Computed values

DFT (r2SCAN) predicts that CaGa2Y (space group Fm-3m) has an absorption cross section per particle volume (C_abs/V) for a small sphere immersed in water, 400 to 700 nm of 12 μm²/μm³ and an absorption cross section per particle volume (C_abs/V) for a small sphere immersed in water, 700 to 1350 nm of 7.2 μm²/μm³. DFT (r2SCAN) predicts that Pd4ScSn (space group C2/m) has an absorption cross section per particle volume (C_abs/V) for a small sphere immersed in water, 400 to 700 nm of 16 μm²/μm³ and an absorption cross section per particle volume (C_abs/V) for a small sphere immersed in water, 700 to 1350 nm of 7.0 μm²/μm³. DFT (r2SCAN) gives Ga3Pd5 (space group Pbam) an absorption cross section per particle volume (C_abs/V) for a small sphere immersed in water, 400 to 700 nm of 20 μm²/μm³ and an absorption cross section per particle volume (C_abs/V) for a small sphere immersed in water, 700 to 1350 nm of 4.4 μm²/μm³. DFT (r2SCAN) predicts that Pd2PtTi2 (space group Cmcm) has an absorption cross section per particle volume (C_abs/V) for a small sphere immersed in water, 400 to 700 nm of 9.3 μm²/μm³ and an absorption cross section per particle volume (C_abs/V) for a small sphere immersed in water, 700 to 1350 nm of 5.7 μm²/μm³. r²SCAN+rVV10 gives BaCuIrSr (space group R3m) an absorption cross section per particle volume (C_abs/V) for a small sphere immersed in water, 400 to 700 nm of 21 μm²/μm³ and an absorption cross section per particle volume (C_abs/V) for a small sphere immersed in water, 700 to 1350 nm of 10 μm²/μm³. DFT (r2SCAN) predicts that PdPt6Sb (space group P4/mmm) has an absorption cross section per particle volume (C_abs/V) for a small sphere immersed in water, 400 to 700 nm of 13 μm²/μm³ and an absorption cross section per particle volume (C_abs/V) for a small sphere immersed in water, 700 to 1350 nm of 3.7 μm²/μm³. DFT (r2SCAN) predicts that HfPd2Ti (space group P4/mmm) has an absorption cross section per particle volume (C_abs/V) for a small sphere immersed in water, 400 to 700 nm of 23 μm²/μm³ and an absorption cross section per particle volume (C_abs/V) for a small sphere immersed in water, 700 to 1350 nm of 4.7 μm²/μm³. DFT (r2SCAN) predicts that Al4CuPd2Y (space group R-3m) has an absorption cross section per particle volume (C_abs/V) for a small sphere immersed in water, 400 to 700 nm of 21 μm²/μm³ and an absorption cross section per particle volume (C_abs/V) for a small sphere immersed in water, 700 to 1350 nm of 5.7 μm²/μm³. DFT (r2SCAN) predicts that Fe7SnN2 (space group P4/mmm) has an absorption cross section per particle volume (C_abs/V) for a small sphere immersed in water, 400 to 700 nm of 14 μm²/μm³ and an absorption cross section per particle volume (C_abs/V) for a small sphere immersed in water, 700 to 1350 nm of 4.4 μm²/μm³. r²SCAN+rVV10 gives CaLa4Te5 (space group I4/m) an absorption cross section per particle volume (C_abs/V) for a small sphere immersed in water, 400 to 700 nm of 14 μm²/μm³ and an absorption cross section per particle volume (C_abs/V) for a small sphere immersed in water, 700 to 1350 nm of 25 μm²/μm³. DFT (r2SCAN) predicts that CPSe2Y4 (space group P2/m) has an absorption cross section per particle volume (C_abs/V) for a small sphere immersed in water, 400 to 700 nm of 11 μm²/μm³ and an absorption cross section per particle volume (C_abs/V) for a small sphere immersed in water, 700 to 1350 nm of 12 μm²/μm³. DFT (r2SCAN) gives Ag5Ga3Sr2 (space group P-4m2) an absorption cross section per particle volume (C_abs/V) for a small sphere immersed in water, 400 to 700 nm of 23 μm²/μm³ and an absorption cross section per particle volume (C_abs/V) for a small sphere immersed in water, 700 to 1350 nm of 5.1 μm²/μm³. DFT (r2SCAN) predicts that Al3Rh2V (space group P4/mmm) has an absorption cross section per particle volume (C_abs/V) for a small sphere immersed in water, 400 to 700 nm of 15 μm²/μm³ and an absorption cross section per particle volume (C_abs/V) for a small sphere immersed in water, 700 to 1350 nm of 5.1 μm²/μm³. DFT (r2SCAN) predicts that Ir2RhZn5 (space group I4/mmm) has an absorption cross section per particle volume (C_abs/V) for a small sphere immersed in water, 400 to 700 nm of 18 μm²/μm³ and an absorption cross section per particle volume (C_abs/V) for a small sphere immersed in water, 700 to 1350 nm of 5.3 μm²/μm³. DFT (r2SCAN) predicts that CuMgRhY (space group F-43m) has an absorption cross section per particle volume (C_abs/V) for a small sphere immersed in water, 400 to 700 nm of 27 μm²/μm³ and an absorption cross section per particle volume (C_abs/V) for a small sphere immersed in water, 700 to 1350 nm of 5.6 μm²/μm³. DFT (r2SCAN) predicts that Nb6MnGa (space group Pm-3) has an absorption cross section per particle volume (C_abs/V) for a small sphere immersed in water, 400 to 700 nm of 12 μm²/μm³ and an absorption cross section per particle volume (C_abs/V) for a small sphere immersed in water, 700 to 1350 nm of 2.8 μm²/μm³. DFT (r2SCAN) predicts that Ge3SiYb4 (space group Pmm2) has an absorption cross section per particle volume (C_abs/V) for a small sphere immersed in water, 400 to 700 nm of 13 μm²/μm³ and an absorption cross section per particle volume (C_abs/V) for a small sphere immersed in water, 700 to 1350 nm of 9.3 μm²/μm³. DFT (r2SCAN) predicts that AsC2SiV4 (space group P-6m2) has an absorption cross section per particle volume (C_abs/V) for a small sphere immersed in water, 400 to 700 nm of 15 μm²/μm³ and an absorption cross section per particle volume (C_abs/V) for a small sphere immersed in water, 700 to 1350 nm of 4.2 μm²/μm³. DFT (r2SCAN) gives Ba2AgZnSn2 (space group P-6m2) an absorption cross section per particle volume (C_abs/V) for a small sphere immersed in water, 400 to 700 nm of 21 μm²/μm³ and an absorption cross section per particle volume (C_abs/V) for a small sphere immersed in water, 700 to 1350 nm of 6.6 μm²/μm³. DFT (r2SCAN) gives FeMn2 (space group Cmcm) an absorption cross section per particle volume (C_abs/V) for a small sphere immersed in water, 400 to 700 nm of 15 μm²/μm³ and an absorption cross section per particle volume (C_abs/V) for a small sphere immersed in water, 700 to 1350 nm of 4.9 μm²/μm³. r²SCAN+rVV10 predicts that PSb3Se2Y6 (space group C2/m) has an absorption cross section per particle volume (C_abs/V) for a small sphere immersed in water, 400 to 700 nm of 11 μm²/μm³ and an absorption cross section per particle volume (C_abs/V) for a small sphere immersed in water, 700 to 1350 nm of 12 μm²/μm³. DFT (r2SCAN) gives TiPS (space group Immm) an absorption cross section per particle volume (C_abs/V) for a small sphere immersed in water, 400 to 700 nm of 7.8 μm²/μm³ and an absorption cross section per particle volume (C_abs/V) for a small sphere immersed in water, 700 to 1350 nm of 3.9 μm²/μm³. DFT (r2SCAN) gives HfInNiPt (space group F-43m) an absorption cross section per particle volume (C_abs/V) for a small sphere immersed in water, 400 to 700 nm of 17 μm²/μm³ and an absorption cross section per particle volume (C_abs/V) for a small sphere immersed in water, 700 to 1350 nm of 8.5 μm²/μm³. DFT (r2SCAN) gives GaSbZr4 (space group P4/mcc) an absorption cross section per particle volume (C_abs/V) for a small sphere immersed in water, 400 to 700 nm of 15 μm²/μm³ and an absorption cross section per particle volume (C_abs/V) for a small sphere immersed in water, 700 to 1350 nm of 5.3 μm²/μm³.